First-principles data

- clean Mo(110) surface after addition of 7.2 F/nm², recoil ejection of F from the surface, primary knock-on atom F in the topmost position, 3 F–Mo bonds to the slab, directed along the normal toward vacuum, 0.84 nm² cell, 0 K: DFT (r2SCAN) (remark: this method missed its lab check on differences between elements' cohesive energies) frozen-geometry removal energy E_rem of neutral F 5.39 eV
- (1̄11) surface of monoclinic HfO₂, hydroxylated with 2.3 terminal and 2.3 bridging OH groups per nm², after addition of 0.8 HCl per nm², recoil ejection of H2O from the surface, outward momentum normal to the surface imparted to the entire H₂O moiety, attached via 1 O–Hf bond with its O lying 0.59 Å beneath the topmost atom, 1.31 nm² simulation cell, 0 K: RPBE on r²SCAN geometries (remark: not checked against measurements) energy cost of removing a neutral H₂O group with both fragment and surface held rigid 1.17 eV
- Cu(100) without adsorbates, recoil ejection of Cu from the surface, kick at 25° to the outward normal, random open azimuth, to the outermost Cu (tied to the surface by 8 Cu-Cu bonds), 1.01 nm² in-plane cell, 0 K: PBEsol on r²SCAN geometries (remark: the same calculation in r2SCAN missed its lab check on differences between elements' cohesive energies) frozen-geometry removal energy E_rem of neutral Cu 4.76 eV
- chlorinated α-Al2O3(0001), with 5.1 terminal Cl and 5.1 bridging OH per nm², recoil ejection of OH from the surface, OH launched as a whole along the outward normal, its O having 3 bonds to surface Al and lying 2.63 Å below the outermost atom, 1.37 nm² surface cell, T = 0 K: DFT (r2SCAN) (remark: not checked against measurements) energy cost of removing a neutral OH group with both fragment and surface held rigid 7.00 eV
- clean Al(111) surface after addition of 7.3 H/nm², recoil ejection of AlH from the surface, outward normal recoil of the whole AlH group, 2 Al-Al and 3 Al-H bonds to the surface, Al 1.58 Å below the highest atom, 0.83 nm² cell at 0 K: DFT (r2SCAN) (remark: this method missed its lab check on differences between elements' cohesive energies) energy cost of removing a neutral AlH group with both fragment and surface held rigid 4.77 eV
- Ge(100)(2×1) with every dimer capped by OH on one atom and H on the other, the OH groups all on the same side of the row, recoil ejection of H from the surface, H recoil perpendicular to and away from the surface, site 0.66 Å below the outermost atom, 1 H–Ge surface bond, cell area 1.28 nm², 0 K: DFT (r2SCAN) (remark: this method missed its lab check on differences between elements' cohesive energies) frozen-geometry removal energy E_rem of neutral H 3.15 eV
- Si0.5Ge0.5(100)-(2×1), with one H on each dimer atom, then modified (added O: 13.1 per nm²), recoil ejection of SiO from the surface, kick along the outward normal to the group SiO as a whole with ligands that it shared with its neighbours, which has 3 Si-O and 1 O-Si bonds to the surface and whose Si lies 4.83 Å below the highest atom, 1.22 nm² cell at 0 K: PBEsol on r²SCAN geometries (remark: not checked against measurements) energy cost of removing a neutral SiO group with both fragment and surface held rigid 15.08 eV
- β-Si₃N₄(0001) with F and NH coverages of 6.0 and 6.0 nm⁻², recoil ejection of SiF from the surface, kick 50° from the outward normal at a random open azimuth to the group SiF as a whole, which has 3 Si-N bonds to the surface and whose Si lies 1.28 Å below the highest atom, 1.50 nm² cell at 0 K: DFT (r2SCAN) (remark: not checked against measurements) energy cost of removing a neutral SiF group with both fragment and surface held rigid 13.22 eV
- Si(110), with one H on each top Si atom, then modified (added H: 9.6 per nm²), recoil ejection of SiH3 from the surface, kick along the outward normal to the group SiH3 as a whole, which has 1 Si-Si bond to the surface and whose Si lies 2.44 Å below the highest atom, 1.25 nm² cell at 0 K: HSE06 on r²SCAN geometries (remark: the same calculation in r2SCAN missed its lab check on differences between elements' cohesive energies) energy cost of removing a neutral SiH₃ group with both fragment and surface held rigid 3.19 eV